bare Pt(111) surface relative to amorphous HfO$_{2}$ with 6.7 OH nm⁻², initial uptake of tetrakis(dimethylamido)hafnium after the inhibitor 3-hexyne (100 Pa; a layer with a one-molecule gap in each cell wherever it stays), precursor at 10 Pa; transition-state theory on optB88-vdW//r2SCAN+rVV10 (no better than guessing on published processes) (remark: r2SCAN+rVV10 missed its lab check on sticking probabilities; first steps on ideal surfaces, not a film's selectivity; one patch of a glass that a learned potential made; this approach missed its lab check on selectivity; uptake on Pt(111) is rough); log10 of the uptake rate on Pt(111) over that on HfO2 (150 °C) -1.9; log10 of the uptake rate on Pt(111) over that on HfO2 (250 °C) -3.4; log10 of the uptake rate on Pt(111) over that on HfO2 (350 °C) -4.4